Computed values

MnPt8 (space group #139), +6.75% shear, axes [100] and [001]; r2SCAN (remark: without LO-TO splitting); top zone-centre optical mode 233 cm-1
In2AlN3 (space group P3m1), -3% biaxial strain in the (0001) plane, other dimensions held; PBEsol; strain energy 29.46 meV atom⁻¹; mean in-plane stress σ∥ (positive = tensile) -11.93 GPa
K2Ca2I5Br (space group Amm2); SCAN (remark: doubtful: it includes the strain energy of another functional's geometry); mixing energy relative to KCaBr3 and KCaI3 in the Cmcm structure -1.929 meV atom⁻¹
ScRh2Ag (space group #123); LDA; V/N 14.9 Å³/atom
MgAg2SbS4 (space group #121); r2SCAN; V/N 24.5 Å³/atom
SnGe2SiO8 (space group Cmmm); LDA; mh* (harmonic average over directions) 1.371 m₀
Cs3AgTe (space group #176); WC (remark: doubtful); mean density of states in a window of roughly ±0.2 eV centred on EF 0.321 states/eV per atom
Li2YAlSe2S2 (space group #5); r2SCAN (remark: without LO-TO splitting); top zone-centre optical mode 420 cm-1
AlInGaBSbAs3 (space group #6); r2SCAN; conduction-band effective mass 0.17 m₀
Na2TlPSe4 (space group I-42m); AM05; V/N 28.7 Å³/atom
Fe6TlGe (space group #123); r2SCAN; enthalpy of formation 0.16 eV per atom
SnSTe (space group #187), with the lattice vectors of TiSTe; HSE06; mean density of states in a window of roughly ±0.2 eV centred on EF 0.347 states/eV per atom